We ran r2SCAN on tetragonal LaIr₂Ge₂ (P4/nmm) and found that its G-modulus is 57.2 GPa, its E is 154 GPa, its Poisson's ratio ν is 0.34, its crystal density is 11.9 g cm⁻³, its bulk modulus under hydrostatic loading is 162 GPa and its universal anisotropy factor A_U is 0.12.
When Cu3Cr2O8 (P-1) is calculated with r2SCAN+U, the G-modulus is 34.1 GPa, the E is 89.8 GPa, the Poisson's ratio ν is 0.32, the crystal density is 4.60 g cm⁻³, the bulk modulus under hydrostatic loading is 75.8 GPa and the universal anisotropy factor A_U is 1.6.